Calculated properties

Rh₂FeIn [P4/mmm, #123] by r2SCAN meta-GGA → shortest Rh–Fe bond length 2.69 Å, shortest Rh–In bond length 2.69 Å
Sc₅GeSe₅ [C2/m, #12] by r2SCAN meta-GGA → real part of the dielectric function at 633 nm 7.7, Im(ε) at 633 nm 7.2
Sr₂Rh₅Ga₄ [Fmmm, #69] by r2SCAN meta-GGA → resistivity–mean free path product along the worst axis 36.1 ×10⁻¹⁶ Ω m²
CaFe2O4-type BaDy₂O₄ by r2SCAN shifted to the HSE06 gap → real part of the refractive index for E ∥ a at 589 nm 1.98, real part of the refractive index for E ∥ b at 589 nm 2.00, refractive index along the c axis at 589 nm 1.98
C14H18N4O12Zn [P-1] by r2SCAN+rVV10 → hole effective mass along a direction 11° from [11̄0] 3.3 m₀, hole effective mass along a direction 3° from [110] 25 m₀
PtAu2Ga6 [Immm] by r2SCAN meta-GGA → imaginary part of the dielectric constant due to interband transitions at 3 eV 19, imaginary part of the dielectric constant due to interband transitions at 5 eV 4.0
HfTeS [C2/m, #12] by r2SCAN+rVV10 → formation energy from the elements -1.36 eV atom⁻¹
Li2MnSnS4 [Pna21] by r2SCAN shifted to the HSE06 gap → real part of the refractive index for E ∥ a at 589 nm 2.26, real part of the refractive index for E ∥ b at 589 nm 2.22, refractive index along the c axis at 589 nm 2.25
Ba2RuH6 [Fm-3m] by HSE06 hybrid DFT → calculated bandgap energy 3.20 eV
ordered Cs₀.₅K₀.₅AuTe [P3̄m1, #164] by r2SCAN+rVV10 → density of states at the Fermi level with spin-orbit coupling 0.02 per eV per atom
C₁₀H₁₂N₂O₁₀Zn₂ [P2₁/c, #14] by r2SCAN+rVV10 → electron effective mass along a direction 7° from the reciprocal axis c* 23 m₀
SrScSn [P4/nmm] by r2SCAN meta-GGA (remark: metallic, and in good metals electrons carry most of the heat) → Pugh's ratio B/G 1.46, vl 4.25 km/s, S-wave velocity VS 2.54 km/s, Debye-averaged speed of sound 2.81 km/s, Debye temperature TD 265 K, minimal lattice thermal conductivity (k_min) 0.52 W m-1 K-1